First-principles data

We ran DFT-PBEsol on Al3NPSb [P3m1] and found that its ρ_calc is 3.626 g/cm³, its average distance from each atom to its closest neighbor is 2.178 angstrom, its cell parameter a is 3.675 angstrom, its lattice parameter c is 9.699 angstrom and its avg. 1NN shell distance (Al site) is 2.201 angstrom.
We ran DFT-PBEsol on O6 Sn2 Ti1 Zr1 [No. 123] and found that its ρ_calc is 6.016 g/cm³, its average distance from each atom to its closest neighbor is 2.129 angstrom, its cell parameter a is 4.040 angstrom, its lattice parameter c is 7.992 angstrom and its mean distance d_avg of the 12 nearest atoms from the Sn site is 2.847 angstrom.
When Ge2 Li2 Mg1 Pb1 [No. 160] is calculated with DFT-PBE, the ρ_calc is 4.788 g/cm³, the average distance from each atom to its closest neighbor is 2.723 angstrom, the cell parameter a is 4.573 angstrom, the lattice parameter c is 22.44 angstrom and the mean distance d_avg of the 10 nearest atoms from the Pb site is 3.134 angstrom.
When B1 N3 Sc2 [No. 71] is calculated with DFT-PBEsol, the ρ_calc is 4.139 g/cm³, the average distance from each atom to its closest neighbor is 1.961 angstrom, the cell parameter a is 2.872 angstrom, the b is 4.597 angstrom, the lattice parameter c is 8.676 angstrom and the mean distance d_avg of the 6 nearest atoms from the B site is 2.013 angstrom.
We ran DFT-PBEsol on gamma-CuCl (+2% axial strain in the [001] direction) and found that its ρ_calc is 4.422 g/cm³, its average distance from each atom to its closest neighbor is 2.294 angstrom, its d_min(Cl–first shell) is 2.294 angstrom, its longest Cl bond length in the first coordination shell is 2.294 angstrom and its avg. transverse strain ε_T is -0.913 %. Experimentally, unstrained CuCl (cubic, F-43m) has a density of 4.14 g/cm³ (298 K).
When Sb2 Zr1 [No. 70] is calculated with DFT-PBE, the ρ_calc is 7.880 g/cm³, the average distance from each atom to its closest neighbor is 3.103 angstrom, the cell parameter a is 5.627 angstrom, the b is 9.392 angstrom, the lattice parameter c is 10.68 angstrom and the mean distance d_avg of the 10 nearest atoms from the Sb site is 3.163 angstrom.
When defect stannite ZnIn₂Se₄ [No. 121] is calculated with DFT-PBE, the ρ_calc is 5.094 g/cm³, the average distance from each atom to its closest neighbor is 2.539 angstrom, the cell parameter a is 5.870 angstrom, the lattice parameter c is 11.56 angstrom and the shortest interatomic distance involving In is 2.638 angstrom. In experiments on it, a = 5.71, c = 11.449 Å (defect zincblende, MgIn2Te4 type). In experiments on ZnIn2Se4 (defect chalcopyrite, I-4), the density is 5.44 g/cm³.
We ran DFT-PBEsol on cubic TiS2 [Fd-3m] (+1.5% biaxial strain in the (001) plane) and found that its ρ_calc is 3.294 g/cm³, its average distance from each atom to its closest neighbor is 2.402 angstrom, its d_min(Ti–first shell) is 2.402 angstrom, its longest Ti bond length in the first coordination shell is 2.418 angstrom and its (001) out-of-plane strain is -1.409 %. When unstrained TiS2 (hexagonal, P-3m1) is measured, the density is 3.22 g/cm³.
When Cd1 Mg1 S5 Zn3 [No. 160] is calculated with DFT-PBE, the ρ_calc is 3.736 g/cm³, the average distance from each atom to its closest neighbor is 2.387 angstrom, the cell parameter a is 3.949 angstrom, the lattice parameter c is 48.69 angstrom and the mean distance d_avg of the 4 nearest atoms from the S site is 2.425 angstrom.
When Mg2 Sb1 [No. 225] is calculated with DFT-PBEsol, the ρ_calc is 3.517 g/cm³, the average distance from each atom to its closest neighbor is 2.967 angstrom, the cell parameter a is 6.853 angstrom and the mean distance d_avg of the 8 nearest atoms from the Sb site is 2.967 angstrom.
When Cd1 Ge1 O4 Zn1 [No. 74] is calculated with DFT-PBEsol, the ρ_calc is 6.414 g/cm³, the average distance from each atom to its closest neighbor is 1.967 angstrom, the cell parameter a is 6.018 angstrom, the b is 6.079 angstrom, the lattice parameter c is 8.900 angstrom and the mean distance d_avg of the 6 nearest atoms from the Ge site is 1.964 angstrom.
When Te4 W1 Zr1 [No. 11] is calculated with PBE+D3(BJ), the ρ_calc is 8.179 g/cm³, the average distance from each atom to its closest neighbor is 2.810 angstrom, the cell parameter a is 6.408 angstrom, the b is 3.623 angstrom, the lattice parameter c is 13.86 angstrom and the lattice angle β of the conventional cell is 97.81 deg.
When B2NP [P3m1] is calculated with DFT-PBE, the ρ_calc is 3.124 g/cm³, the average distance from each atom to its closest neighbor is 1.700 angstrom, the cell parameter a is 2.897 angstrom, the lattice parameter c is 4.871 angstrom and the mean distance d_avg of the 4 nearest atoms from the P site is 1.884 angstrom.
When Lu2 Mn1 S4 [No. 227] (+1.5% axial strain in the [110] direction) is calculated with DFT-PBEsol, the ρ_calc is 5.678 g/cm³, the average distance from each atom to its closest neighbor is 2.470 angstrom, the d_min(S–first shell) is 2.396 angstrom, the longest S bond length in the first coordination shell is 2.656 angstrom and the avg. transverse strain ε_T is -0.505 %. In the lab, unstrained Lu2 Mn1 S4 (spinel, Fd-3m) shows a density of 5.44 g/cm³.
When Se1 Te3 W2 [No. 44] (ordering with Imm2 symmetry, 29% of pairs unlike) is calculated with rev-vdW-DF2, the ρ_calc is 9.447 g/cm³, the average distance from each atom to its closest neighbor is 2.672 angstrom, the cell parameter a is 3.477 angstrom, the b is 27.86 angstrom and the lattice parameter c is 6.019 angstrom.
We ran DFT-PBEsol on In3AlN3As [P3m1] and found that its ρ_calc is 5.976 g/cm³, its average distance from each atom to its closest neighbor is 2.122 angstrom, its cell parameter a is 3.635 angstrom, its lattice parameter c is 23.73 angstrom and its avg. 1NN shell distance (In site) is 2.191 angstrom.